First-principles data

With GGA-PBEsol, we obtain for Sn$_3$GeSi$_9$C (Cm) a volume per atom of 20.9 Å^3/atom.
Calculations on the (11-20) surface of Mg6Pd2Cu (P-3m1) (6.9 Å film) with r²SCAN yield a N(E) within ~0.2 eV of E$_F$ of 0.467 states/eV per atom.
With BEEF-vdW, we obtain for MnFeNiGa (F-43m) a N(E) within ~0.4 eV of E$_F$ of 0.724 states/eV per atom, a near-E$_F$ spin polarization of 54.79 % and a maximum site-projected spin moment of 2.828 μB.
With SOGGA, we obtain for Fe$_\text{Ge}$ (site 1 of 2) in YGe$_2$NbO$_8$ (I-4m2) (1 in 6) a ΔE$_{sub}$ of 2.44 eV.
With PBEsol+D3(BJ), we obtain for Si$_\text{P}$ in KPO$_2$F$_2$ (Pnma) (1 in 4) a net spin magnetization integrated over the cell of 1 μB and a maximum site-projected spin moment of 0.501 μB.
With LDA, we obtain for the Mn$_2$Ga$_2$Sn(0001) surface (P-3m1) (5.0 Å film) a net spin moment of 1.39 μ_B/atom.
Calculations on the SnSeTe(100) surface (C2/m) (5.8 Å film) with GGA-PBEsol yield an average nearest-neighbor distance of 2.816 Å, a z$_{max}$ − z$_{min}$ of the slab's atomic positions of 3.485 Å and a smallest interatomic separation of 2.744 Å.
Calculations on VWGeSi3 (P4mm) with GGA-PBEsol yield a N(E) within ~0.4 eV of E$_F$ of 0.319 states/eV per atom.